DFT results

According to HSE06@PBE, GaAlAsSb (R3m) ((0001) in-plane biaxial strain of -1.5%) has a calculated E$_{gap}$ of 0.92 eV.

At the HSE06 level, ordered Sn$_{0.5}$Si$_{0.5}$C (P$\bar{4}$m2) (under uniaxial strain of +1.6% in the [100] direction) shows a calculated E$_{gap}$ of 1.98 eV.